am-InGaZnO$_{4}$ with a surface OH concentration of 6.9 per nm², C atom (bonded to 3 H and N; one of 6 alike) of intact adsorbed Ga(NMe2)3, coverage 0.86 per nm²
functional: r²SCAN ΔSCF on r²SCAN+rVV10 geometries
remark: its lab check passed, but had no case like this; one small patch, and a learned potential made the glass; the surface is metastable, as it has a lower form; a bond of the surface opens
C 1s BE (vs. E$_{vac}$ of the adsorbate-free surface, one-point calibration to experiment): 290.68 eV

bare TiN(100), C atom (bonded to 3 H and Si; one of 2 alike) of intact adsorbed SiMe2Cl2, coverage 0.86 per nm²
functional: RPBE ΔSCF on r²SCAN+rVV10 geometries
remark: its lab check passed, but had no case like this; partly dissociated, with a bond stretched by over 18%; at best metastable, as a reacted form is lower
C 1s core-level binding energy relative to E$_{F}$ (calibrated against one experimental peak): 285.01 eV

hydroxylated anatase TiO2(001), with 4.7 terminal OH per nm², C atom (in C2H5O; bonded to 2 H, O and C) of the adsorbed product of the step OH* + EtOH → OEt* + H2O, coverage 0.78 per nm²
functional: PBEsol ΔSCF on r²SCAN+rVV10 geometries
remark: the real surface's full reconstruction is left out; the product may have lower forms
C 1s BE (vs. E$_{vac}$ of the adsorbate-free surface, one-point calibration to experiment): 291.66 eV

hydroxylated rutile SnO$_{2}$(110) (OH_t 4.7 nm⁻², OH_br 4.7 nm⁻²), C atom (in C4H10Ga; bonded to 3 H and C; one of 2 alike) of the adsorbed product of the step O-H* + GaEt3 → O-GaEt2* + C2H6, coverage 0.78 per nm²
functional: HSE06 ΔSCF on r²SCAN+rVV10 geometries
remark: its lab check passed, but had no case like this; the product may have lower forms
C 1s BE (vs. E$_{vac}$ of the adsorbate-free surface, one-point calibration to experiment): 289.51 eV

bare Ir(111), C atom (in C8H20N2Si; bonded to 3 H and C; one of 4 alike) of reacted SiH2(NEt2)2 (split into C8H20N2Si (on Ir) and 2 × H (on Ir)), coverage 0.63 per nm²
functional: r²SCAN ΔSCF on r²SCAN+rVV10 geometries
remark: its lab check passed, but had no case like this; other products may be lower; a charge-transfer final state, so the main line may lie higher
C 1s core-level binding energy relative to E$_{F}$ (calibrated against one experimental peak): 284.80 eV

Pt(111) surface with a 1/4 ML (2×2) oxygen overlayer in fcc hollow sites, C atom (in C5H4N; bonded to H and 2 C; 3.7 Å above the adsorbate-free surface's top heavy atom) of reacted pyridine (split into C5H4N (on O and Pt) and H (on Pt)), coverage 0.94 per nm²
functional: RPBE ΔSCF on r²SCAN+rVV10 geometries
remark: its lab check passed, but had no case like this; other products may be lower
C 1s core-level binding energy relative to E$_{F}$ (calibrated against one experimental peak): 284.28 eV

bare InP(110) surface, C atom (in C2H6In; bonded to 3 H and In; C-In 2.16 Å) of the adsorbed product of the step InMe3 → InMe2* + Me*, coverage 0.68 per nm²
functional: r²SCAN ΔSCF on r²SCAN+rVV10 geometries
remark: its lab check passed, but had no case like this; the product may have lower forms
C 1s BE (vs. E$_{vac}$ of the adsorbate-free surface, one-point calibration to experiment): 288.67 eV

clean Si(100)-p(2×2) surface with asymmetric dimers, C atom (in C8H21N2Si; bonded to 3 C and N; C-C 1.52 to 1.53 Å, C-N 1.53 Å) of reacted SiH2(NHtBu)2 (split into C8H21N2Si (on Si) and H (on Si)), coverage 0.42 per nm²
functional: HSE06 ΔSCF on r²SCAN+rVV10 geometries
remark: its lab check passed, but had no case like this; other products may be lower
C 1s BE (vs. E$_{vac}$ of the adsorbate-free surface, one-point calibration to experiment): 291.66 eV